r2SCAN+rVV10 gives a neutral Zn vacancy defect in ZnBeTe$_2$ (P-4m2) a change in total cell magnetization due to one vacancy of 0.00 Bohr magnetons.

r²SCAN predicts that a neutral Ga vacancy in Pt2Ga3 (P-3m1) has a change in total cell magnetization due to one vacancy of 0.00 Bohr magnetons.